hybrid DFT (HSE06) predicts that a P(In)-P(In) pair in zinc-blende InP (charge -1, spin 1/2, about C1 symmetry, nucleus: In with 4 P at 2.55 to 2.58 Å, 4.41 Å from the atom with the most spin) (remark: this charge is never the stable one; the isotropic part lacks core polarization) has a principal ¹¹⁵In hyperfine value (smallest in size) of 93.5 MHz, a principal ¹¹⁵In hyperfine value (middle in size) of 96.7 MHz and a principal ¹¹⁵In hyperfine value (largest in size) of 119 MHz.